LDA run on hcp calcium finished: bulk modulus = 20 GPa; vs experiment: Ca (fcc, Fm-3m): bulk modulus 17 GPa
LDA run on cubic ordered In0.875Al0.125Sb in F-43m finished: formation energy = -0.1 eV per atom
HSE run on monoclinic ordered Ga0.5Al0.5P0.75Sb0.25 in Cm finished: density = 3.781 g/cm³, mean distance to the nearest neighbour = 2.397 Å, lattice constant a = 13.22 Å, lattice constant b = 3.984 Å, lattice constant c = 6.910 Å, β of the conventional cell = 99.96 °
GGA-PBEsol run on tetragonal Ga4As2BiP in I-4, +1.6% equibiaxial strain in (110) finished: energy relative to the unstrained cell = 4.957 meV/atom, mean in-plane stress, positive in tension = 2.057 GPa
GGA-PBEsol run on orthorhombic Pb7C3 in Imm2 finished: formation energy = 1.0 eV per atom
r²SCAN run on Rb3CuI2 in Immm, on the lattice of Rb3AuI2 (remark: without LO-TO splitting) finished: highest zone-center phonon = 87 cm⁻¹
GGA-PBEsol run on rhombohedral cesium dichloroiodide in R-3m finished: static dielectric constant = 9
SCAN run on trigonal ordered Cd0.5Hg0.5MnTe2 in P3m1 (remark: not the ground state) finished: magnetic moment = 1.2 μB per atom
BLYP run on tetragonal Rh3TaTi4 in P4/mmm, in the Ti4TaCu3 lattice finished: density of states within about 0.2 eV of the Fermi level = 1.087 states/eV per atom
r²SCAN run on rhombohedral Au3Sr2Ge in R-3m (remark: without LO-TO splitting) finished: highest zone-center phonon = 148 cm⁻¹
HSE run on La3LuAu4O4 in I4mm finished: lowest optical phonon at the zone centre (negative if imaginary) = 16.41 cm⁻¹
r²SCAN run on orthorhombic copper thiophosphate in Pmn2_1, -0.5% equibiaxial strain in (010) finished: lowest optical phonon at the zone centre (negative if imaginary) = 68.18 cm⁻¹, mean electronic relative permittivity = 8.660, long-wavelength refractive index (mean over directions) = 2.943